dried a-SiO2 slab with a free OH coverage of 1.4 nm⁻² and strained Si exposed at the surface, N atom (bonded to 2 C, and to Si of the surface) of intact adsorbed imidazole, adsorbed at an areal density of 0.69/nm² / r2SCAN ΔSCF on r2SCAN+rVV10 geometries (remark: its lab check passed, but had no case like this; one small patch, and a learned potential made the glass; the surface is metastable, as it has a lower form) / core-level N 1s binding energy (from the vacuum level of the adsorbate-free surface, calibrated to one measured line): 407.02 eV